Simulation summary

With HSE06 hybrid DFT, we obtain for the (Mg_Al–H_i) defect complex in alpha-alumina (total magnetization (μB): 2 for q = +2, 1 for q = +1) (remark: it has rearranged away from the named sites; one charge is never the lowest (negative U); from an extrapolated curve; such values missed their lab check) a relaxation energy in charge state +2, from the equilibrium geometry of charge state +1 of 1.24 eV and a Huang-Rhys parameter for charge state +2, from the relaxed geometry of charge state +1 of 19.
With r2SCAN meta-GGA, we obtain for Sn on Hf's site next to interstitial H in monoclinic HfO2 (P21/c) (net spin 0 μB at charge +1 and 1 μB at charge 0) (remark: one charge is never the lowest (negative U); such values missed their lab check) a relaxation energy in charge state +1, from the equilibrium geometry of charge state 0 of 1.24 eV, a Huang-Rhys parameter for charge state +1, from the relaxed geometry of charge state 0 of 23, an effective vibrational quantum ħΩ at charge +1 along the generalized coordinate Q between charge states +1 and 0 of 49 meV and an effective vibrational quantum ħΩ at charge 0 along the generalized coordinate Q between charge states +1 and 0 of 40 meV.
Calculations on the (Zn_Si–C_i) defect complex in silicon (overall spin moment 1 μB when the defect charge is -1, 0 μB when it is -2, metastable arrangement when it is -1) with HISS (remark: the same atoms are lower as another defect; such values missed their lab check) yield a relaxation energy in charge state -1, from the equilibrium geometry of charge state -2 of 0.13 eV, a Huang-Rhys parameter for charge state -1, from the relaxed geometry of charge state -2 of 3.8, an effective vibrational quantum ħΩ at charge -1 along the generalized coordinate Q between charge states -1 and -2 of 33 meV, a relaxation energy in charge state -2, from the equilibrium geometry of charge state -1 of 0.13 eV, a Huang-Rhys parameter for charge state -2, from the relaxed geometry of charge state -1 of 3.7 and an effective vibrational quantum ħΩ at charge -2 along the generalized coordinate Q between charge states -1 and -2 of 34 meV.
With DD-r2SCAN, we obtain for N on C's site next to a vacancy of C in 4H-SiC (P63mc) (on the hexagonal site of C and the quasi-cubic site of C, net spin 0 μB at charge +3 and 1 μB at charge +2, in a metastable form at charge +2) (remark: the pair isn't bound at some charges; such values missed their lab check) a relaxation energy in charge state +3, from the equilibrium geometry of charge state +2 of 0.62 eV, a Huang-Rhys parameter for charge state +3, from the relaxed geometry of charge state +2 of 14, an effective vibrational quantum ħΩ at charge +3 along the generalized coordinate Q between charge states +3 and +2 of 40 meV, a relaxation energy in charge state +2, from the equilibrium geometry of charge state +3 of 0.57 eV, a Huang-Rhys parameter for charge state +2, from the relaxed geometry of charge state +3 of 13 and an effective vibrational quantum ħΩ at charge +2 along the generalized coordinate Q between charge states +3 and +2 of 40 meV.
With DD-r2SCAN, we obtain for the (Li_Ga–Mg_Ga) defect complex in gallium nitride (overall spin moment 1 μB when the defect charge is 0, 2 μB when it is -1, metastable arrangement when it is 0) (remark: may be a broken-symmetry spin state; from an extrapolated curve; such values missed their lab check) a relaxation energy in charge state 0, from the equilibrium geometry of charge state -1 of 0.64 eV and a Huang-Rhys parameter for charge state 0, from the relaxed geometry of charge state -1 of 16.